Calculations on an O atom (neighbours Ga at 1.83 Å (which has 4 O), Zn at 2.02 Å (4 O), In at 2.11 Å (5 O); 2.98 Å from the defect) at interstitial H (charge -1; as H on metal; nearest metals Ga at 1.5 Å, Ga at 2.5 Å, Zn at 2.8 Å, Ga at 3.3 Å and Ga at 3.4 Å) in underdense amorphous InGaZnO4 of density 5.53 g/cm³ with HSE06 on r2SCAN geometries (remark: such values missed their lab check; a learned potential made the glass; usually not the lowest form at this charge; includes a lasting rearrangement of the glass) yield a ¹⁷O C_Q of 2.95 MHz and a quadrupole asymmetry parameter η of 0.41.